{"formula": "Ti8Al2C3N3", "sg": "#156", "xc": "GGA-PBE", "formation energy [eV/atom]": -1.16}